{"formula": "bare GaN(10-10)", "case": "surface Ga atom (bonded to 3 N, and to O of the adsorbate; level with the adsorbate-free surface's top heavy atom; Ga-N 1.90 to 1.93 Å, Ga-adsorbate O 1.87 Å) beside reacted acetylacetone (enol) (split into C5H7O2 (on Ga) and H (on N)), coverage 1.01 per nm²", "xc": "HSE06 ΔSCF on r²SCAN+rVV10 geometries", "remark": "its lab check passed, but had no case like this; other products may be lower", "core-level Ga 2p3/2 binding-energy shift (relative to the substrate's own line) [eV]": 0.73}
{"formula": "bare amorphous InGaZnO4", "case": "Ga atom (in C2H6Ga; bonded to 2 C, and to 2 O of the surface) of reacted GaMe3 (split into C2H6Ga (on O) and CH3 (on Ga)), coverage 0.86 per nm²", "xc": "HSE06 ΔSCF on r²SCAN+rVV10 geometries", "remark": "its lab check passed, but had no case like this; one small patch, and a learned potential made the glass; other products may be lower", "core-level Ga 2p3/2 binding-energy shift (relative to the substrate's own line) [eV]": -0.05}
{"formula": "GaAs(110) (clean surface)", "case": "surface Ga atom (bonded to 3 As, and to Cl of the adsorbate; 0.2 Å below the adsorbate-free surface's top heavy atom) beside reacted SiH2Cl2 (split into ClH2Si (on As) and Cl (on Ga)), coverage 0.74 per nm²", "xc": "PBEsol ΔSCF on r²SCAN+rVV10 geometries", "remark": "its lab check passed, but had no case like this; other products may be lower", "core-level Ga 2p3/2 binding-energy shift (relative to the substrate's own line) [eV]": 0.16}